DFT results

When ilmenite-type ZnSnO3 (space group R-3) (+2.4% uniaxial strain along [0001]) is calculated with HSE06 hybrid DFT, the lowest zone-centre optic mode frequency (negative when imaginary) is 106.9 cm^-1.
We ran HSEsol on NaLi2O9 (space group Imm2) and found that its volume is 10.1 Å3/atom.
When La2AuCu (space group Pm) is calculated with DFT (PBEsol), the formation energy per atom is -0.44 eV per atom.
We ran DFT (PBEsol) on La3Y2LuSb3P3 (space group Cm) and found that its density of states N(E) averaged over approximately E_F ± 0.4 eV is 0.228 states/eV per atom, its Voigt–Reuss–Hill shear modulus is 39.48 GPa, its VRH Young's modulus is 100.1 GPa, its Poisson's ratio (Hill) is 0.267, its polycrystalline P-wave velocity is 4.456 km/s and its polycrystalline transverse sound velocity is 2.511 km/s.
When HfAuCuIn (space group F-43m) is calculated with TPSS, the density of states N(E) averaged over approximately E_F ± 0.2 eV is 0.334 states/eV per atom and the avg. Fermi velocity v_F is 7.150 10⁵ m/s.
We ran HSE06 hybrid DFT on ScBiS3 (space group R3c) (uniaxially strained by +1.6% along [1-100]) and found that its lowest zone-centre optic mode frequency (negative when imaginary) is 41.85 cm^-1.
When Al4PAsSb2 (space group R3m) is calculated with r2SCAN meta-GGA, the direction-averaged hole mass m_h (harmonic mean) is 0.267 m_0.
We ran MS0 on NaCaBi (space group F-43m) and found that its electron band mass is 0.13 m_0.
We ran r2SCAN meta-GGA on Rb2YScS4 (space group P-3m1) and found that its mass density is 3.474 g/cm³, its nearest-neighbor distance averaged over all atoms is 2.849 Å, its length of lattice vector a is 3.959 Å, its c-axis lattice parameter is 15.25 Å and its mean Rb-site bond distance (CN = 6) is 3.297 Å.
When Sr2MnSnO6 (space group I4/m) is calculated with SOGGA, the electron band mass is 0.86 m_0.
When NaCdAsO4 (space group I-4) (same cell size and shape as NaZnAsO4) is calculated with r2SCAN meta-GGA, the lowest zone-centre optic mode frequency (negative when imaginary) is 117.7 cm^-1, the mean high-frequency relative permittivity is 2.982, the n_avg (long-wavelength limit, mean over directions) is 1.727 and the Δn (n_e − n_o) is 0.021.
When YScPd2 (space group Fm-3m) is calculated with PET-OMat-S (machine-learned potential), the polycrystalline P-wave velocity is 4.222 km/s, the polycrystalline transverse sound velocity is 1.805 km/s and the elastic Debye temperature θ_D is 223.6 K.
When RbScC2S6 (space group R-3) is calculated with r2SCAN meta-GGA, the mean high-frequency relative permittivity is 4.757 and the n_avg (long-wavelength limit, mean over directions) is 2.181.
We ran r2SCAN meta-GGA on CsIrSe2 (space group R3m) (remark: without LO-TO splitting) and found that its top zone-centre optical mode is 214 cm^-1.
We ran r2SCAN meta-GGA on Ba2CuZnGe2 (space group P-6m2) (same cell size and shape as Ba2CuZnSn2) and found that its density of states N(E) averaged over approximately E_F ± 0.2 eV is 0.637 states/eV per atom, its orientationally averaged unscreened plasma frequency is 2.825 eV, its basal-plane Drude plasma energy ħω_p is 3.452 eV, its ρ × λ (directional average) is 35.77 10⁻¹⁶ Ω m² and its ab-plane ρ × λ is 24.08 10⁻¹⁶ Ω m².
We ran r²SCAN+SOC on TaSi5Mo2Ru4 (space group I4/mmm) and found that its volume is 13.4 Å3/atom.